* orthorhombic Rb₂AuBi (310) (space group Cmcm): r²SCAN+rVV10 surface energy 0.3 J/m2
* triclinic ErNi₂ScO₅ (space group P1̄): r²SCAN+U formation energy -2.7 eV/atom